Computed values

Formula; Space group; Functional; Elastic constant C44 [GPa]; Poisson's ratio (Hill average); Longitudinal speed of sound in a polycrystal [km/s]; Transverse speed of sound in a polycrystal [km/s]; Elastic Debye temperature [K]
Hg6S2SeTe3; P3m1, trigonal; Stillinger-Weber (force field); 15.58; 0.352; 2.965; 1.418; 153.5